Computed values

Formula; Symmetry; Functional; Remark; Energy relative to the composition-weighted average of Bi2Sb2SeTe5 and Bi2As2SeTe5 in their P2/m forms [meV per atom]
monoclinic Bi2SbAsSeTe5; Pm; PBEsol+D3; doubtful: it includes the strain energy of another functional's geometry; -0.833